freestanding (001)-oriented ZrO2 thin film 6 cation layers thick, cut from the ferroelectric orthorhombic Pca2_1 phase, polarization axis c, 1×2 in-plane supercell with 2 H⁺ bound to the negatively poled face and 2 OH⁻ to the positively poled face, 1 Hf replacing Zr per 53 Å² in the latter's outermost cation layer by r2SCAN+rVV10 (remark: not checked against measurements) → mean change on doping in the bond vectors of cation layer 1, counted from the polarization's positive face 0.02 Å, mean change on doping in the bond vectors of cation layer 2, counted from the polarization's positive face 0.01 Å, mean change on doping in the bond vectors of cation layer 3, counted from the polarization's positive face 0.00 Å, mean change on doping in the bond vectors of cation layer 4, counted from the polarization's positive face 0.00 Å, mean change on doping in the bond vectors of cation layer 5, counted from the polarization's positive face 0.00 Å, mean change on doping in the bond vectors of cation layer 6, counted from the polarization's positive face 0.00 Å
4H-SiC, Cl–Sc defect pair (Cl_C–Sc_Si), 4H polytype, charge +2, on the C site with 4 Si at 1.89 Å and the Si site with 4 C at 1.88 to 1.89 Å, atom: C with 3 Si at 1.82 to 1.86 Å and 1 Sc at 2.06 Å, 2.1 Å from the defect by r2SCAN ΔSCF (remark: such values missed their lab check) → C 1s core-level shift relative to the same site in the perfect crystal -0.36 eV, C 1s core-level shift with respect to the site-averaged pristine bulk value -0.38 eV, C 1s initial-state CLS vs. the equivalent site in defect-free bulk -0.27 eV, core-hole screening component of the carbon 1s XPS chemical shift vs. the same crystallographic site in the defect-free crystal -0.09 eV
HCOOH* decomposition to HCOO* and H* on the (111) face of rhodium carrying 1.9 acetylacetonate groups per square nanometer, 1.57 nm² cell, acac: acetylacetonate by optB88-vdW//rev-vdW-DF2 (remark: not checked against measurements) → ΔE_rxn (species adsorbed separately) -0.52 eV
am-InGaZnO4, O atom (bonded to 3 Ga; 3.62 Å from the defect) at an O vacancy holding one H (charge -1; as H on metal; the missing O was bonded to 1 In and 2 Ga; nearest metals Ga at 1.7 Å, Ga at 1.8 Å, In at 2.4 Å, Zn at 2.8 Å and Zn at 3.2 Å) by r2SCAN meta-GGA (remark: such values missed their lab check; a learned potential made the glass; metals trap two of the electrons, and in HSE06 such forms are almost never as stable as charge +1) → ¹⁷O C_Q 5.07 MHz, electric field gradient asymmetry parameter 0.32